wurtzite AlN (P63mc), Ni on Al's site, charge -2, spin 1/2, about Cs symmetry, nucleus: Al with 4 N at 1.88 to 1.89 Å, 5.06 Å from the atom with the most spin
functional: r²SCAN on HSE06 geometries
remark: the isotropic part lacks core polarization
²⁷Al Fermi contact coupling A_iso: 4.45 MHz
b(²⁷Al) = (A∥ − A_iso)/2: 0.49 MHz

gaseous Ru(NH2)(hfac)(CO)2⁻, doublet, anion of: amidodicarbonyl(hexafluoroacetylacetonato)ruthenium
functional: ωB97X-D3(BJ)
ZPE: 2.964 eV